Simulation summary

DFT (r2SCAN) gives Li4Mo5O17 [P-1] an electron density of states mass of 14 m_e, an effective density of conduction states at 300 K of 1.3e+21 per cm³, a distance to the next conduction band of 0.06 eV, a hole mass of 25 m_e, a hole density of states mass of 12 m_e and an effective density of valence states at 300 K of 1e+21 per cm³.

DFT (r2SCAN) predicts that BaBiIO6 [P312] has a quadrupole coupling size (Bi) of 150 MHz, a highest NQR line (Bi) of 25.0 MHz, a field gradient Vzz (I) of 2.39 ×10²¹ V/m², a field gradient's asymmetry (I) of 0.00, a quadrupole coupling size (I) of 39.7 MHz and a highest NQR line (I) of 11.9 MHz.

DFT (r2SCAN) predicts that Eu2(CN2)F2 [P-3m1] has an electrons per atom (filled shells, Eu 5d) of 0.7, a band centre from the valence band top (filled shells, Eu 5d) of -7.28 eV, an electrons per atom (filled shells, Eu 4f) of 7.0, a band centre from the valence band top (filled shells, Eu 4f) of -0.16 eV, an electrons per atom (filled shells, C 2p) of 1.9 and a band centre from the valence band top (filled shells, C 2p) of -7.77 eV.

DFT (r2SCAN) gives CrFe2Ni5 [I4/mmm] a log moment slope with log volume of 0.73 and a hydrostatic bulk modulus of 191 GPa.

DFT (r2SCAN) gives La3Pd7Cu2 [R-3m] a permittivity at 633 nm (ε1) of -0.92 and a permittivity at 633 nm (ε2) of 23.

DFT (r2SCAN) predicts that Ti3Cu4Al2 [P-3m1] has a nearest neighbours (Cu–Al) of 2.53 Å and a nearest neighbours (Ti–Cu) of 2.55 Å.

DFT (r2SCAN) gives V2Fe3Ni3 [Pmmm] a magnetisation of 0.47 T and a spin polarisation at Fermi level of -90 %.

r2SCAN+rVV10 predicts that Ag2SnTeSe2 [Cmc2_1] has an elastic constant (C11) of 60.2 GPa, an elastic constant (C12) of 38.5 GPa, an elastic constant (C13) of 36.6 GPa, an elastic constant (C22) of 62.4 GPa, an elastic constant (C23) of 38.9 GPa and an elastic constant (C33) of 77.3 GPa.

hybrid DFT (HSE06) predicts that BiAuS2 [P1] has a calculated least direct gap of 1.43 eV, a calculated band gap with spin-orbit coupling of 0.81 eV and a calculated least direct gap with spin-orbit coupling of 1.05 eV.

DFT (r2SCAN) predicts that Nb3S [I-42m] has a plasma frequency of 2.18 eV, a rms Fermi velocity of 2.41 ×10⁵ m/s, a resistivity times mean free path of 27.1 ×10⁻¹⁶ Ω m², a lowest plasma frequency of 1.83 eV, a highest plasma frequency of 2.75 eV and a resistivity times mean free path along best axis of 19.0 ×10⁻¹⁶ Ω m².

r2SCAN with spin–orbit coupling predicts that Tl2Sr3I8 [C2/m] has a valence spin splitting of 0.00 meV, a valence spin splitting coefficient α of 0.00 eV Å, a conduction spin splitting of 0.00 meV and a conduction spin splitting coefficient α of 0.00 eV Å.

DFT (r2SCAN) predicts that AgNb3S6 [P6_3/mcm] has a volume of 19.9 Å³ per atom.